First-principles data

With harmonic transition-state theory on rev-vdW-DF2, we obtain for the elementary step CH₃CH₂OH* + * → CH₃CHOH* + H* on Ni(111) (remark: this method missed its lab check on barriers) a 200 °C forward rate constant, log10(k/s⁻¹) of 6.4, a 300 °C forward rate constant, log10(k/s⁻¹) of 7.5, a 400 °C forward rate constant, log10(k/s⁻¹) of 8.3, a log10 of the reverse rate constant in s⁻¹ at 300 °C, per site at unit coverages of 8.0 and a log10 γ at 300 °C, γ = reaction probability per gas-surface collision of -3.4.
With RPBE//rev-vdW-DF2, we obtain for the reaction Ir(C2H4)2(Cp)* + H* → Ir(C2H4)2* + CpH* on Ir(211) (remark: the path may rise further; a lower path, on which other bonds change too, may exist; only an estimate, as no saddle converged) an activation barrier with respect to the separately adsorbed reactants of 1.04 eV.
Calculations on the reaction [C4H10O3P]* + Mo(CO)6 → [C4H10O3P]Mo(CO)5* + CO at a full inhibitor layer of butylphosphonic acid (bound by BuPO3H2 + OH* → PC4H10O3* + H2O; 5.4 per nm²), less one molecule per cell, on amorphous Al₂O₃ with 7.2 OH/nm² (1.11 nm² cell, gas at 10 Pa) with transition-state theory on HSE06-D3(BJ)//r2SCAN+rVV10 (remark: not checked against measurements; no saddle was found; one patch of a glass that a learned potential made; the products lie above the transition state; the reference layer relaxed to a lower form; the slab has a lower form; with estimated vibrations) yield a log10(r_net / s⁻¹) per site at 150 °C, competing reactions neglected of -15.2, a log10(r_net / s⁻¹) per site at 250 °C, competing reactions neglected of -12.3 and a log10(r_net / s⁻¹) per site at 350 °C, competing reactions neglected of -10.3.
With r2SCAN + T-matrix and Boltzmann transport, we obtain for a scandium atom occupying a silicon lattice site (Sc(Si)) in beta-trisilicon tetranitride (charge -1, no free-carrier scattering, 1e20 defects/cm³, averaged over directions) (remark: this method missed its lab check on dopants that give free carriers; this method makes the pure crystal's conductivity far too high) a κL (300 K, defect mass perturbation only) of 176 W/m·K.